Relaxed structures from a DFT study of these cases:
- C on O's site with added H near the interface of amorphous Al2O3 on amorphous In3GaZn2O8
- C on O's site near the interface of amorphous Al2O3 on amorphous In3GaZn2O8

They can include metastable forms and reference structures, such as a clean host or a free molecule. Learned potentials proposed many of the starting structures, and made any amorphous part.

A periodic cell (Al52CGa10In30O157Zn20, charge +3, net moment 1 μB), relaxed in r2SCAN:
270
Lattice="11 0 0 0 11 0 0 0 26.1985" pbc="T T T"
O 0.362 10.125 0.204
O 7.551 9.469 0.266
In 8.274 3.492 0.367
In 2.543 3.76 0.579
O 5.578 7.141 0.6
Zn 6.881 0.209 0.804
Zn 3.576 0.366 0.755
O 9.291 5.139 1.008
Ga 5.748 5.254 1.017
O 5.989 3.196 1.138
In 3.509 7.463 1.08
In 9.417 9.163 1.097
O 1.367 7.771 1.184
O 3.866 5.218 1.382
In 0.122 6.076 1.398
Zn 0.045 2.521 1.566
O 9.195 2.254 1.75
O 3.29 9.695 1.714
O 3.299 2.067 1.9
Zn 1.355 9.758 1.933
O 1.074 4.012 2.281
O 9.451 7.5 2.395
O 5.819 0.124 2.45
O 0.84 0.854 2.528
O 8.858 10.549 2.611
O 6.564 5.608 2.73
Zn 8.486 5.734 2.663
In 5.325 2.146 2.761
O 3.999 7.261 3.155
Ga 2.31 1.587 3.425
Zn 4.082 5.191 3.353
Ga 10.343 0.182 3.479
In 4.334 9.514 3.514
Zn 8.914 2.742 3.566
O 0.564 6.526 3.65
O 0.213 9.483 3.59
O 7.178 2.001 3.887
O 9.497 4.522 4.075
Ga 10.19 7.761 4.093
In 7.29 10.734 4.121
O 4.665 3.54 4.202
Zn 2.337 7.152 4.222
O 6.188 8.954 4.175
O 3.433 0.359 4.262
In 0.651 4.45 4.324
In 6.388 6.915 4.465
O 10.066 1.505 4.701
O 2.606 5.321 4.808
O 1.745 2.592 4.885
O 8.531 7.146 4.989
O 2.997 8.726 5.18
Zn 1.24 9.515 5.229
In 6.346 2.857 5.568
O 6.817 4.965 5.619
O 8.739 10.246 5.715
O 6.214 0.506 5.852
O 10.869 8.131 5.879
Zn 4.204 0.498 6
In 3.232 3.846 6.015
In 8.889 5.057 6.029
O 5.219 7.011 6.238
Zn 1.212 1.532 6.506
In 9.265 1.049 6.621
O 4.556 2.353 6.593
O 0.089 4.72 6.568
O 8.164 2.936 6.761
In 8.859 8.437 6.802
O 1.313 10.624 6.755
Zn 0.356 6.593 7.024
In 3.86 8.256 7.078
Zn 5.824 5.497 7.203
O 2.144 2.896 7.641
O 9.298 6.463 7.597
O 4.294 10.327 7.668
O 10.78 1.7 7.822
O 1.804 7.699 7.834
In 6.421 10.798 7.789
O 4.109 4.751 7.935
O 7.122 8.816 7.938
Ga 0.898 9.4 8.029
O 8.212 0.667 8.502
In 0.293 3.57 8.504
In 3.965 2.593 8.602
O 10.177 9.094 8.618
In 7.556 2.817 8.794
O 6.721 4.86 8.858
O 5.73 1.602 9.028
Zn 8.485 5.716 9.166
O 4.344 7.996 9.228
O 9.387 3.988 9.509
O 1.895 9.688 9.613
In 4.66 5.441 9.826
Zn 2.218 7.586 9.809
In 6.51 8.118 9.774
In 4.015 10.193 9.835
O 3.053 1.233 10.232
O 1.483 3.873 10.329
Ga 10.003 8.238 10.255
Zn 1.363 0.271 10.436
O 8.424 7.256 10.394
O 6.256 10.141 10.425
In 8.28 0.086 10.509
O 4.416 3.516 10.626
O 0.41 7.125 10.609
O 10.004 1.456 10.916
O 7.566 2.106 10.901
Zn 5.654 2.059 11.092
O 3.013 6.256 11.086
O 5.909 6.526 11.079
Ga 2.775 2.875 11.197
C 0.036 1.068 11.548
O 9.633 9.638 11.512
In 9.01 3.436 11.55
In 1.064 5.483 11.718
O 3.705 9.493 11.889
Zn 7.693 6.645 12.209
In 4.417 7.403 12.272
O 10.726 3.985 12.441
Zn 5.597 10.258 12.539
O 7.83 4.761 12.617
O 5.32 1.107 12.698
O 0.068 1.261 12.8
O 6.156 8.455 12.818
O 2.78 2.921 13.037
Ga 9.9 9.038 13.281
O 8.665 7.698 13.553
In 2.533 9.367 13.636
O 0.611 8.428 13.72
Ga 1.627 1.724 13.828
O 0.928 5.617 13.914
O 3.347 7.443 13.976
Ga 6.064 1.75 14.246
O 5.733 3.631 14.17
Al 10.889 4.211 14.166
O 7.905 2.319 14.335
Al 7.518 4.18 14.265
O 1.844 0.095 14.51
Zn 3.898 4.049 14.454
In 7.066 8.587 14.655
O 6.468 10.631 14.72
O 9.546 10.078 14.834
O 0.707 2.835 14.899
Al 0.757 7.064 14.886
O 9.381 4.527 14.975
O 7.217 5.638 15.353
In 9.141 1.078 15.478
O 3.109 9.282 15.711
O 4.049 5.678 15.822
O 10.207 7.24 15.794
Al 3.64 7.551 15.85
Al 8.919 5.981 15.932
O 5.306 1.563 16.015
O 5.61 7.651 15.958
O 3.001 3.463 16.239
O 1.909 6.821 16.164
Al 9.822 8.956 16.28
Al 1.975 10.49 16.306
Al 6.17 0.059 16.419
Al 5.74 5.828 16.405
O 8.103 8.482 16.588
Al 1.151 2.623 16.699
Al 2.362 5.159 16.68
O 7.843 0.366 16.945
O 2.033 1.125 16.896
O 10.35 2.049 16.885
O 0.357 9.716 16.88
Al 4.544 2.838 17.022
O 0.609 4.337 17.057
O 5.703 4.176 17.262
O 5.502 9.785 17.401
Al 9.75 3.623 17.505
O 8.864 5.178 17.509
Al 6.568 8.242 17.512
O 8.013 2.896 17.873
O 3.841 7.691 17.852
O 6.626 6.401 17.971
Al 7.244 4.484 18.141
O 2.627 10.23 18.179
O 2.547 5.279 18.43
Al 4.101 9.337 18.367
Al 7.881 1.26 18.475
O 4.147 2.022 18.499
O 1.396 2.595 18.744
Al 0.839 9.618 18.655
Al 2.504 1.094 18.758
Al 2.699 6.936 18.964
Al 1.108 4.397 19.135
O 1.325 7.997 19.147
O 6.409 0.599 19.189
O 10.178 3.521 19.266
O 6.837 8.547 19.255
O 10.158 9.118 19.257
O 9.311 0.902 19.443
O 0.819 0.233 19.512
O 0.032 5.767 19.492
Al 10.862 1.859 19.552
Al 7.211 6.822 19.727
O 7.505 4.764 19.893
Al 10.666 7.462 19.935
Al 5.015 1.53 20.008
Al 9.425 5.076 20.049
O 8.921 6.843 20.067
O 4.52 9.341 20.146
Al 6.356 9.976 20.331
Al 9.457 10.342 20.29
O 3.309 0.85 20.439
O 3.422 6.78 20.555
O 1.85 4.305 20.89
O 5.914 6.395 20.872
O 5.891 2.829 20.958
O 7.952 10.219 21.097
O 0.453 1.914 21.259
Al 6.097 4.641 21.324
Al 4.816 7.759 21.316
O 5.529 0.348 21.418
Al 0.957 0.2 21.47
O 2.039 9.805 21.533
Al 3.76 10.429 21.53
O 0.141 7.434 21.649
O 9.783 4.691 21.735
Al 2.941 5.497 21.651
O 10.414 10.411 21.738
O 6.17 8.78 21.966
Al 1.383 3.095 22.097
O 4.359 4.573 22.2
Al 6.458 1.664 22.287
Al 1.687 8.163 22.408
Al 0.138 5.772 22.589
O 3.627 8.328 22.577
O 8.141 2.192 22.652
Al 7.558 9.541 22.683
O 7.16 4.811 22.817
O 1.917 6.329 22.811
Al 8.72 3.919 22.915
O 2.779 2.404 22.98
O 0.68 4.067 23.322
O 3.946 10.899 23.335
O 1.003 0.431 23.427
Al 10.46 10.007 23.444
Al 4.14 3.397 23.507
O 8.993 8.884 23.491
O 7.03 0.054 23.605
O 5.58 2.369 23.684
Al 2.63 0.88 23.892
O 0.743 8.814 23.879
O 10.061 5.918 23.992
O 5.021 6.452 24.027
Al 8.441 1.375 24.245
Al 6.556 5.75 24.221
Al 4.137 7.906 24.205
Al 5.388 10.783 24.367
Al 9.293 7.384 24.479
O 9.813 0.316 24.571
O 9.274 3.394 24.554
O 7.579 7.087 24.84
O 5.391 9.079 24.817
Al 10.967 4.052 24.918
O 4.007 3.397 25.282
O 2.814 8.058 25.344
Al 0.484 0.7 25.364
O 2.303 0.74 25.574
Al 5.673 2.587 25.587
O 6.582 4.586 25.557
Al 1.022 8.446 25.641
O 7.438 1.759 25.665
O 5.163 0.758 25.839
O 0.379 2.448 25.817
Al 6.56 8.19 25.818
O 10.264 7.825 25.876
O 1.034 5.027 25.967

A periodic cell (Al52CGa10In30O157Zn20, charge +3, net moment 1 μB), relaxed in r2SCAN:
270
Lattice="11 0 0 0 11 0 0 0 26.1985" pbc="T T T"
O 0.299 10.073 0.22
O 7.524 9.485 0.263
In 8.23 3.52 0.379
In 2.557 3.76 0.642
O 5.537 7.189 0.627
Zn 6.878 0.234 0.789
Zn 3.555 0.365 0.761
O 9.279 5.148 1.011
Ga 5.734 5.297 1.001
O 5.97 3.207 1.139
In 3.472 7.484 1.092
In 9.389 9.124 1.065
O 1.322 7.748 1.175
O 3.861 5.235 1.41
In 0.115 6.043 1.402
Zn 0.042 2.463 1.617
O 9.174 2.271 1.729
O 3.262 9.698 1.739
O 3.289 2.048 1.948
Zn 1.328 9.737 1.941
O 1.059 3.996 2.298
O 5.828 0.158 2.447
O 9.491 7.505 2.403
O 0.858 0.83 2.567
O 8.88 10.532 2.596
O 6.582 5.635 2.688
Zn 8.511 5.745 2.669
In 5.337 2.159 2.775
O 3.981 7.284 3.168
Zn 4.122 5.212 3.377
Ga 10.339 0.142 3.514
Ga 2.322 1.548 3.494
Zn 8.889 2.8 3.525
In 4.316 9.51 3.534
O 0.272 9.485 3.647
O 0.583 6.531 3.692
O 7.193 1.993 3.94
O 9.524 4.552 4.071
Ga 10.233 7.8 4.114
O 6.213 8.98 4.066
In 7.301 10.741 4.123
O 4.691 3.54 4.226
O 3.465 0.342 4.344
In 0.683 4.443 4.346
Zn 2.345 7.154 4.27
In 6.472 6.972 4.39
O 10.104 1.591 4.606
O 2.652 5.307 4.804
O 1.774 2.56 4.972
O 8.582 7.223 5.003
O 3.021 8.712 5.25
Zn 1.282 9.557 5.322
O 6.865 5.009 5.464
In 6.359 2.891 5.603
O 8.89 10.269 5.588
O 10.924 8.184 5.919
O 6.312 0.456 5.975
In 3.27 3.836 6.034
In 8.92 5.122 6.019
Zn 4.311 0.469 6.073
O 5.444 7.184 6.218
In 9.206 1.19 6.427
O 0.19 4.77 6.533
O 4.596 2.344 6.643
Zn 1.319 1.527 6.68
O 8.192 3.089 6.721
In 8.91 8.524 6.852
O 1.341 10.624 6.903
Zn 0.406 6.641 6.991
Zn 5.958 5.57 7.052
In 3.987 8.251 7.105
O 9.386 6.518 7.562
O 4.285 10.312 7.74
O 10.718 1.857 7.788
O 2.24 2.916 7.771
O 4.244 4.87 7.78
O 1.92 7.65 7.899
In 6.456 10.836 8.01
O 7.341 8.925 8.192
Ga 1.032 9.348 8.153
O 8.321 0.784 8.284
In 0.401 3.754 8.498
In 4.149 2.802 8.67
O 6.904 5.014 8.717
O 10.312 9.011 8.715
In 7.753 2.991 8.841
O 5.948 1.817 9.007
Zn 8.683 5.782 9.195
O 4.65 7.918 9.199
O 9.543 4.051 9.432
In 9.884 0.849 9.614
In 5.039 5.712 9.608
Zn 2.111 7.234 9.834
O 1.849 9.497 9.856
In 3.907 9.911 9.884
In 6.747 8.39 10.148
O 5.941 10.367 10.228
O 3.202 1.186 10.261
O 1.454 4.144 10.337
Ga 10.167 8.122 10.351
O 4.598 3.779 10.456
O 8.556 7.26 10.488
O 8.127 1.889 10.738
O 0.407 6.814 10.686
Zn 6.239 1.291 10.885
O 3.33 6.235 10.928
Zn 0.593 10.601 10.903
Ga 3.08 4.302 11.245
O 6.144 6.524 11.175
C 2.623 1.618 11.261
O 10.273 9.405 11.69
O 1.75 1.038 11.955
In 0.59 5.197 12.012
O 3.732 9.464 12.009
Zn 7.895 6.364 12.201
In 4.59 7.392 12.291
In 8.901 2.693 12.428
O 5.377 1.222 12.601
O 6.325 8.642 12.586
O 7.964 4.572 12.801
O 10.684 3.549 12.856
Zn 5.45 10.328 12.854
O 2.584 4.38 12.952
O 9.96 1.013 13.371
Ga 9.961 8.899 13.425
O 8.69 7.546 13.549
Ga 0.729 1.354 13.66
In 2.472 9.237 13.664
O 0.628 8.303 13.925
O 0.381 5.654 14.049
O 3.518 7.398 13.983
Ga 5.84 1.996 14.181
O 7.713 2.332 14.33
O 5.622 3.835 14.284
Al 7.443 4.205 14.439
Zn 3.796 4.482 14.376
O 1.494 10.903 14.449
In 7.129 8.493 14.613
Al 10.945 4.074 14.659
O 6.279 10.415 14.689
O 1.054 2.686 14.782
O 9.351 9.806 14.941
Al 0.607 7.001 15.085
In 9.102 0.923 15.328
O 9.278 4.283 15.389
O 7.224 5.683 15.456
O 3.08 9.29 15.701
O 5.235 1.546 15.91
O 4.033 5.71 15.941
Al 3.647 7.563 15.871
O 5.594 7.649 15.956
O 10.139 7.182 16.06
Al 8.861 5.958 16.16
O 1.927 6.808 16.156
Al 1.851 10.451 16.224
Al 6.06 0.011 16.319
O 3.012 3.473 16.3
Al 5.715 5.831 16.483
Al 9.722 8.896 16.469
Al 1.273 2.573 16.586
O 0.598 4.335 16.554
O 10.359 2.004 16.703
Al 2.345 5.13 16.673
O 8.022 8.386 16.683
O 7.745 0.342 16.825
O 2.077 1.049 16.86
O 0.297 9.692 16.898
Al 4.521 2.821 16.976
Al 9.624 3.539 17.297
O 5.689 4.143 17.271
O 5.434 9.798 17.415
Al 6.475 8.244 17.533
O 8.815 5.154 17.728
O 7.954 2.846 17.812
O 3.809 7.681 17.873
O 6.538 6.388 18.03
Al 7.175 4.408 18.215
O 2.574 10.191 18.212
Al 7.834 1.198 18.378
O 2.404 5.255 18.423
Al 4.048 9.332 18.387
O 4.165 1.974 18.454
O 1.392 2.614 18.624
Al 0.823 9.609 18.646
Al 2.505 1.071 18.7
Al 2.635 6.912 18.954
O 10.197 3.494 19.089
O 1.268 7.978 19.137
O 6.398 0.588 19.184
Al 1.075 4.347 19.25
O 10.098 9.104 19.198
O 9.281 0.869 19.338
O 6.765 8.549 19.276
Al 10.834 1.839 19.442
O 0.782 0.237 19.47
O 0.007 5.746 19.463
Al 7.153 6.829 19.742
O 7.432 4.719 19.938
Al 9.37 5.046 19.893
Al 10.61 7.443 19.9
Al 5.003 1.541 19.996
O 8.873 6.823 20.018
O 4.47 9.347 20.162
Al 9.409 10.337 20.243
Al 6.312 9.993 20.327
O 3.265 0.884 20.416
O 3.37 6.754 20.544
O 1.828 4.275 20.926
O 5.871 6.402 20.904
O 5.837 2.837 20.977
O 7.917 10.225 21.078
O 0.424 1.929 21.174
Al 4.764 7.769 21.312
Al 0.926 0.211 21.408
O 5.493 0.369 21.401
Al 6.074 4.641 21.35
O 2.013 9.815 21.513
Al 3.726 10.475 21.496
O 9.784 4.64 21.591
O 0.081 7.456 21.613
Al 2.898 5.501 21.682
O 10.383 10.418 21.683
O 6.111 8.801 21.98
Al 1.31 3.068 22.117
O 4.315 4.586 22.24
Al 6.454 1.683 22.306
Al 1.631 8.163 22.385
Al 0.031 5.768 22.505
O 3.554 8.267 22.583
O 8.118 2.288 22.677
Al 7.505 9.58 22.672
O 7.132 4.853 22.837
O 1.803 6.305 22.797
O 2.712 2.417 23.024
Al 8.769 4.087 22.95
O 0.56 4.041 23.324
O 3.908 10.899 23.304
O 0.952 0.451 23.382
Al 10.414 10.029 23.395
Al 4.094 3.396 23.53
O 8.945 8.919 23.464
O 6.976 0.092 23.57
O 5.533 2.374 23.697
O 9.756 5.891 23.757
Al 2.581 0.853 23.875
O 0.698 8.835 23.856
O 4.952 6.448 24.099
Al 6.509 5.781 24.226
Al 4.086 7.916 24.213
Al 8.485 1.5 24.252
Al 5.35 10.807 24.343
Al 9.205 7.394 24.411
O 9.786 0.327 24.558
O 9.283 3.359 24.593
O 7.506 7.138 24.838
O 5.328 9.107 24.82
Al 0.012 3.86 24.966
O 3.975 3.388 25.314
O 2.76 8.055 25.349
Al 0.457 0.617 25.37
O 2.273 0.612 25.552
Al 5.644 2.573 25.592
O 6.571 4.629 25.573
Al 0.97 8.417 25.616
O 7.413 1.779 25.659
O 5.133 0.76 25.838
O 10.229 7.759 25.801
Al 6.501 8.229 25.821
O 0.396 2.34 25.866
O 0.998 4.947 25.964

A periodic cell (Al52CGa10In30O157Zn20, charge +3, net moment 1 μB), relaxed in r2SCAN:
270
Lattice="11 0 0 0 11 0 0 0 26.1985" pbc="T T T"
O 0.322 10.061 0.22
O 7.547 9.47 0.279
In 8.267 3.475 0.413
In 2.589 3.757 0.648
Zn 3.584 0.341 0.745
O 5.579 7.172 0.66
Zn 6.883 0.222 0.763
Ga 5.778 5.284 1.038
O 9.277 5.106 1.083
In 3.494 7.451 1.079
In 9.41 9.096 1.082
O 6.011 3.199 1.159
O 1.337 7.727 1.169
O 3.899 5.218 1.424
In 0.122 6.02 1.403
Zn 0.093 2.428 1.597
O 9.232 2.206 1.741
O 3.312 9.673 1.727
O 3.354 2.029 1.922
Zn 1.376 9.703 1.925
O 1.107 3.945 2.295
O 9.506 7.461 2.414
O 5.891 0.1 2.459
O 0.916 0.783 2.552
O 8.939 10.473 2.642
Zn 8.521 5.696 2.747
In 5.383 2.121 2.785
O 6.584 5.618 2.78
O 4.009 7.268 3.149
Ga 2.386 1.524 3.449
Zn 4.205 5.212 3.397
Ga 10.421 0.101 3.509
In 4.398 9.472 3.507
Zn 8.996 2.71 3.557
O 0.639 6.465 3.648
O 0.311 9.422 3.638
O 7.251 1.981 3.891
O 9.586 4.473 4.122
Ga 10.288 7.716 4.098
In 7.376 10.702 4.119
O 4.769 3.539 4.234
Zn 2.393 7.12 4.248
O 6.249 8.937 4.217
O 3.561 0.339 4.288
In 0.752 4.402 4.351
In 6.518 6.91 4.54
O 10.141 1.471 4.671
O 2.698 5.294 4.848
O 1.851 2.551 4.901
O 8.649 7.107 5.026
O 3.086 8.692 5.214
Zn 1.322 9.459 5.299
In 6.475 2.851 5.589
O 6.961 4.947 5.662
O 8.873 10.194 5.723
O 6.386 0.487 5.889
O 10.993 8.044 5.89
Zn 4.379 0.493 6.003
In 3.351 3.813 6.043
In 9.034 4.999 6.095
O 5.323 6.954 6.275
Zn 1.357 1.498 6.539
In 9.38 1.021 6.592
O 4.708 2.34 6.624
O 0.236 4.673 6.609
O 8.272 2.894 6.803
In 9.048 8.381 6.833
O 1.405 10.591 6.805
Zn 0.516 6.541 7.061
In 3.972 8.219 7.087
Zn 5.967 5.449 7.254
O 4.465 10.302 7.64
O 2.309 2.826 7.659
O 9.46 6.393 7.663
O 10.873 1.739 7.752
In 6.62 10.721 7.798
O 1.934 7.691 7.861
O 7.305 8.726 7.918
O 4.256 4.741 7.99
Ga 1.065 9.434 8.15
O 8.42 0.585 8.522
In 4.126 2.583 8.644
In 0.453 3.508 8.585
O 10.35 9.037 8.699
In 7.775 2.749 8.868
O 6.895 4.834 8.905
O 5.928 1.583 9.036
O 4.566 8.001 9.224
Zn 8.723 5.564 9.251
O 9.507 3.809 9.658
O 2.139 9.612 9.664
Zn 2.319 7.521 9.818
In 6.699 8.029 9.761
In 4.274 10.137 9.768
In 4.867 5.408 9.896
O 6.428 10.095 10.21
O 1.694 3.886 10.251
Ga 10.194 8.113 10.304
O 3.277 1.256 10.369
O 8.594 7.167 10.4
In 8.445 10.894 10.478
O 4.671 3.473 10.597
O 0.587 7.027 10.706
O 10.746 1.361 10.771
O 7.818 1.816 10.982
Zn 5.843 1.93 11.065
O 3.221 6.313 11.055
Zn 2.074 10.875 11.108
O 6.061 6.561 11.164
Ga 3.001 2.966 11.258
O 9.714 9.575 11.496
C 0.577 1.04 11.554
In 9.122 3.113 11.883
In 1.355 5.349 11.851
O 3.553 9.771 11.946
Zn 7.863 6.432 12.15
In 4.493 7.472 12.289
O 10.793 4.029 12.45
O 7.799 4.58 12.563
O 5.163 1.334 12.745
O 2.717 3.865 12.793
O 6.04 8.724 12.76
Zn 5.359 10.475 12.97
O 9.739 1.442 13.35
Ga 9.792 9.012 13.314
O 8.542 7.662 13.47
Ga 0.546 1.445 13.652
O 0.489 8.379 13.703
In 2.36 9.343 13.667
O 0.913 5.673 14.017
O 3.341 7.508 13.951
O 5.527 3.974 14.183
Al 10.894 4.267 14.194
Ga 5.758 2.135 14.283
Al 7.391 4.291 14.269
O 1.401 0.043 14.417
Zn 3.654 4.391 14.371
O 7.554 2.512 14.528
In 7.002 8.571 14.627
O 0.836 2.869 14.713
O 6.297 10.566 14.73
O 9.344 9.988 14.83
O 9.327 4.598 14.915
Al 0.628 7.099 14.95
In 8.937 1.134 15.298
O 7.158 5.762 15.329
O 2.993 9.397 15.67
O 10.088 7.292 15.824
O 3.93 5.791 15.872
Al 8.854 6.004 15.931
Al 3.556 7.645 15.874
O 5.508 7.715 15.942
O 5.123 1.621 15.974
O 2.905 3.564 16.243
O 1.819 6.95 16.199
Al 1.788 10.564 16.245
Al 9.679 9.003 16.32
Al 6.034 0.124 16.371
Al 5.651 5.881 16.386
Al 1.129 2.677 16.518
O 7.98 8.513 16.61
O 10.283 2.111 16.672
Al 2.24 5.238 16.672
O 1.974 1.178 16.84
O 7.723 0.424 16.86
O 0.524 4.378 16.9
O 0.236 9.762 16.875
Al 4.421 2.928 16.994
O 5.642 4.218 17.21
Al 9.694 3.622 17.421
O 5.394 9.862 17.403
O 8.791 5.187 17.487
Al 6.446 8.301 17.506
O 7.954 2.922 17.851
O 3.758 7.776 17.854
O 6.53 6.444 17.955
Al 7.174 4.5 18.114
O 2.525 10.292 18.163
Al 7.822 1.281 18.407
O 2.437 5.332 18.421
Al 4.002 9.421 18.377
O 4.093 2.09 18.48
Al 0.764 9.663 18.637
Al 2.445 1.161 18.712
O 1.333 2.636 18.727
Al 2.62 6.986 18.953
O 1.253 8.05 19.146
O 6.358 0.649 19.168
O 10.133 3.548 19.19
Al 1.047 4.414 19.157
O 10.077 9.148 19.229
O 6.741 8.588 19.25
O 9.259 0.933 19.381
O 0.743 0.264 19.516
Al 10.811 1.897 19.538
O 10.97 5.799 19.451
Al 7.138 6.857 19.698
O 7.433 4.806 19.864
Al 10.594 7.493 19.909
Al 4.977 1.603 19.99
Al 9.358 5.096 19.981
O 8.854 6.869 20.03
O 4.447 9.403 20.148
Al 6.297 10.041 20.306
Al 9.405 10.389 20.259
O 3.254 0.921 20.411
O 3.355 6.813 20.539
O 1.797 4.333 20.899
O 5.859 6.442 20.878
O 5.85 2.888 20.965
O 7.899 10.26 21.067
O 0.403 1.943 21.254
Al 6.071 4.689 21.332
Al 4.753 7.812 21.293
Al 0.909 0.225 21.45
O 5.486 0.422 21.396
O 2.017 9.846 21.539
Al 3.724 10.525 21.494
O 9.778 4.673 21.642
O 0.085 7.471 21.622
Al 2.888 5.535 21.655
O 10.362 10.437 21.717
O 6.093 8.842 21.965
Al 1.333 3.117 22.101
O 4.307 4.621 22.223
Al 6.454 1.727 22.294
Al 1.64 8.182 22.39
Al 0.048 5.789 22.533
O 3.563 8.28 22.591
O 8.121 2.307 22.685
Al 7.5 9.595 22.654
O 7.131 4.879 22.829
O 1.818 6.332 22.805
O 2.726 2.441 23.017
Al 8.764 4.102 22.985
O 0.592 4.07 23.331
O 3.921 10.923 23.307
O 0.967 0.45 23.419
Al 10.395 10.011 23.414
Al 4.102 3.433 23.525
O 8.925 8.912 23.464
O 6.987 0.102 23.571
O 5.548 2.415 23.692
O 9.774 5.897 23.791
Al 2.598 0.883 23.883
O 0.691 8.83 23.865
O 4.953 6.439 24.14
Al 8.485 1.483 24.244
Al 6.51 5.772 24.246
Al 4.095 7.915 24.213
Al 5.363 10.806 24.34
Al 9.202 7.396 24.422
O 9.784 0.314 24.567
O 9.299 3.364 24.607
O 5.341 9.105 24.831
O 7.511 7.125 24.853
Al 0.033 3.852 24.962
O 3.991 3.4 25.313
Al 0.477 0.603 25.353
O 2.771 8.054 25.351
O 2.298 0.62 25.56
Al 5.67 2.602 25.588
O 6.59 4.606 25.584
Al 0.98 8.408 25.619
O 7.431 1.775 25.661
O 5.159 0.769 25.831
O 0.412 2.327 25.848
O 10.232 7.752 25.812
Al 6.514 8.221 25.833
O 1.008 4.936 25.977
